Calculated properties

wurtzite CdSe (P63mc), Ni on Cd's site by r²SCAN+rVV10 => r_min(Ni–Se), charge state q = 0 2.41 Å, nickel displacement from the lattice site in the 0 charge state 0.11 Å